Simulation summary

formula, symmetry, system, functional, remark, log10 permeability in atoms/(m·s) at 100 °C, log10 permeability in atoms/(m·s) at 400 °C, log10 permeability in atoms/(m·s) at 800 °C
gold dialuminide, No. 225, "P diffusing interstitially, ground state P on an Au site with the Au atom pushed out, 1 bar P2, dilute limit, no compound formation", r²SCAN + harmonic transition-state theory, "not checked against measurements; the lowest interstitial has a host atom off its site, which may take a high barrier to reach; in the undisturbed crystal it would dissolve less, bind to vacancies more strongly and perhaps move faster; reaching this path from the most stable site may cost more", -7.4, 4.1, 9.6
titanium carbosilicide, No. 194, "O diffusing interstitially, stable site: O in place of C, C pushed out, fastest path inside the (001) plane, 1 bar partial pressure of both H2O and H2, dilute, no compound forming", r²SCAN+rVV10 + harmonic transition-state theory on rescaled r²SCAN geometries and vibrations, "not checked against measurements; the lowest interstitial has a host atom off its site, which may take a high barrier to reach; reaching this path from the most stable site may cost more; beyond the dilute limit, so only a formal value", 10.8, 15.1, 17.2
titanium monoaluminide, No. 123, "Cl diffusing interstitially, direction of maximum diffusivity [001], in Cl2 at 1 bar, extrapolated from infinite dilution, compound phases not considered", PBEsol + harmonic transition-state theory on rescaled r²SCAN geometries and vibrations, "not checked against measurements; run without spin, though r2SCAN would give the crystal moments", -26.8, -6.7, 2.6
vanadium disilicide, No. 180, "O diffusing interstitially, direction of maximum diffusivity, lying in (001), in 1 bar H2O + 1 bar H2, extrapolated from the dilute limit ignoring compound formation", r²SCAN + harmonic transition-state theory, not checked against measurements; a lower path may have been missed, -19.6, -2.1, 6.3
AlTi2N, No. 194, "F diffusing interstitially, along the fastest axis, which lies in the (001) plane, F2 pressure of 1 bar, dilute-solution approximation, ignoring compound phases", PBEsol + harmonic transition-state theory on rescaled r²SCAN geometries and vibrations, "not checked against measurements; one saddle of the network is mostly a move of host atoms, with an assumed prefactor; beyond the dilute limit, so only a formal value", 35.4, 27.7, 24.3
AlTiN2, No. 141, "I diffusing interstitially, stable site: I in place of N, N pushed out, fastest path inside the (001) plane, 1 bar partial pressure of both HI and H2, dilute, no compound forming", PBEsol + harmonic transition-state theory on rescaled r²SCAN geometries and vibrations, "not checked against measurements; the small cell strains the interstitial, raising its energy; the small cell strains the saddle, raising its energy; one saddle of the network is mostly a move of host atoms, with an assumed prefactor; a lower path may have been missed; reaching this path from the most stable site may cost more", -221.4, -115.6, -66.3
osmium, No. 194, "C diffusing interstitially, ∥ [001] (fastest axis), P_CH4 = P_H2 = 1 bar, dilute behavior assumed, formation of compound phases excluded", RPBE + harmonic transition-state theory on rescaled r²SCAN geometries and vibrations, the same calculation in r2SCAN missed its lab check on diffusivities, -44.8, -12.6, 2.6
titanium, No. 194, "Cl diffusing interstitially, along the fastest axis, which lies in the (001) plane, Cl2 pressure of 1 bar, dilute-solution approximation, ignoring compound phases", r²SCAN + harmonic transition-state theory, "not checked against measurements; beyond the dilute limit, so only a formal value", 9.2, 12.9, 14.6
TaTiN2, No. 141, "F diffusing interstitially, highest-D direction, near-isotropic, exposed to F2 at 1 bar, Henrian behavior and no compound precipitation assumed", RPBE + harmonic transition-state theory on rescaled r²SCAN geometries and vibrations, "not checked against measurements; the real crystal is probably full of vacancies, unlike this ideal one", -19.6, -2.7, 5.1